isolated H adatom on the bare InP(110) surface
functional: r2SCAN+rVV10
shortest adatom–In bond length at the saddle point of the hop with the lowest activation energy: 1.82 Å
Δz from the clean surface's topmost atom, at the saddle point of the hop with the lowest activation energy: 0.67 Å
atoms-in-molecules (AIM) charge at the saddle point of the minimum-barrier hop: -0.25 e
unsigned Hirshfeld spin moment of the adatom in the transition state for the easiest hop: 0.12 μB